rhombohedral trifluoride-type AlF3 (11−20)/Al (111) interface
functional: r2SCAN+rVV10 with HSE06 band edges
Schottky barrier Φn: 1.12 eV

ZrSiTe/single-layer α-In2Se3 (octahedral In down) contact
functional: r2SCAN+rVV10 with HSE06 band edges
remark: this method failed a lab check: a barrier's change between two contacts, against spectra
Schottky barrier Φn: -0.0852 eV
Schottky barrier Φp: 1.62 eV

P63/mmc NiSb (10-10)/Pm-3m LaAlO3 (110) Schottky contact, fit 2
functional: r2SCAN+rVV10 with HSE06 band edges
remark: this method failed a lab check: a barrier's change between two metals on one substrate
Schottky barrier Φn: 1.50 eV
Schottky barrier Φp: 3.37 eV

Pm-3m ScAl3 (111)/Pna21 MgGeN2 (010) Schottky contact
functional: r2SCAN+rVV10 with HSE06 band edges
remark: this method failed a lab check: a barrier's change between two metals on one substrate
Schottky barrier Φn: 1.43 eV
Schottky barrier Φp: 2.74 eV

Fm-3m Pd (111)/F-43m CuI (110) Schottky contact
functional: r2SCAN+rVV10 with HSE06 band edges
remark: this method failed a lab check: a barrier's change between two metals on one substrate
Schottky barrier Φn: 1.86 eV
Schottky barrier Φp: 0.694 eV

NiSi/CdS (000-1) contact
functional: r2SCAN with HSE06 band edges
remark: this method failed a lab check: a barrier's change between two contacts on one III–V crystal; this method failed a lab check: a barrier's change between two nitrides or other such compounds on Si or Ge
Schottky barrier Φn: 0.588 eV
Schottky barrier Φp: 1.58 eV

Fm-3m LaMg3(111) on P21/c La2SiO5(010)
functional: r2SCAN+rVV10 with HSE06 band edges
remark: this method failed a lab check: a barrier's change between two metals on one substrate
Schottky barrier Φn: 1.38 eV
Schottky barrier Φp: 4.86 eV

Pmmn CuTe (001)/F-43m ZnSe (110) Schottky contact
functional: r2SCAN+rVV10 with HSE06 band edges
remark: this method failed a lab check: a barrier's change between two metals on one substrate
Schottky barrier Φn: 1.12 eV
Schottky barrier Φp: 1.22 eV

Fm-3m NiSi2(111) on Cmcm Ca3VN3(010)
functional: r2SCAN+rVV10 with HSE06 band edges
remark: this method failed a lab check: a barrier's change between two metals on one substrate
Schottky barrier Φn: 0.947 eV
Schottky barrier Φp: 0.960 eV

P-3m1 Sb2Te (0001)/P63/mmc MoS2 (0001) Schottky contact
functional: r2SCAN+rVV10 with HSE06 band edges
remark: this method failed a lab check: a barrier's change between two metals on one substrate
Schottky barrier Φn: 0.263 eV
Schottky barrier Φp: 1.18 eV

P42/mnm MoO2 (100)/Pn-3m SiC2N4 (111) Schottky contact
functional: r2SCAN+rVV10 with HSE06 band edges
remark: this method failed a lab check: a barrier's change between two metals on one substrate
Schottky barrier Φn: 3.60 eV
Schottky barrier Φp: 1.96 eV

VGe2/SiGe (110) contact
functional: r2SCAN with HSE06 band edges
Schottky barrier Φn: 0.725 eV
Schottky barrier Φp: 0.309 eV

VTe2/single-layer WSe2 contact
functional: r2SCAN+rVV10 with HSE06 band edges
remark: this method failed a lab check: a barrier's change between two contacts, against spectra
Schottky barrier Φn: 1.31 eV
Schottky barrier Φp: 0.436 eV

Pnma PtSi (011)/Pna21 CdP2 (100) Schottky contact
functional: r2SCAN+rVV10 with HSE06 band edges
remark: this method failed a lab check: a barrier's change between two metals on one substrate
Schottky barrier Φn: 1.05 eV
Schottky barrier Φp: 1.07 eV

Tm/GaP (110) contact
functional: r2SCAN with HSE06 band edges
remark: this method failed a lab check: a barrier's change between two contacts on one III–V crystal; this method failed a lab check: a barrier's change between two nitrides or other such compounds on Si or Ge; 4f levels left out
Schottky barrier Φn: 1.01 eV
Schottky barrier Φp: 1.22 eV

Ir (111)/single-layer ZrS3 contact
functional: r2SCAN+rVV10 with HSE06 band edges
remark: the sheet didn't stay whole; this method failed a lab check: a barrier's change between two contacts, against spectra
Schottky barrier Φn: 0.287 eV
Schottky barrier Φp: 1.74 eV